First-principles data

formula	symmetry	system	theory	remark	result
o-HfO2	Pca21	complex formed by F incorporated on the O sublattice and N incorporated on the O sublattice, charge +2, at a 3-fold site of O, C1 symmetry, local vibrational mode: the only one	DFT (r2SCAN)	may lie within the host's longitudinal optical band	proportion of the vibrational mode's kinetic energy localised on the nitrogen of the defect 0.42; fraction of the mode's kinetic energy on one O atom 1.56 Å from the defect N atom 0.27
c-Si	-	complex formed by a substitutional N impurity and a substitutional S impurity, charge 0, C3v symmetry, local vibrational mode: the only one, 2-fold degenerate	DFT (r2SCAN)	-	proportion of the vibrational mode's kinetic energy localised on the nitrogen of the defect 0.78; mode KE fraction on one Si at 1.83 Å from defect N (max. of 3 values) 0.07; fraction of the mode's kinetic energy on a Si atom 1.83 Å from the defect's N atom (2nd largest fraction among 3 such atoms) 0.07; kinetic energy fraction of the mode localised on the 3rd largest contributor of the 3 Si neighbours at 1.83 Å from the defect N 0.07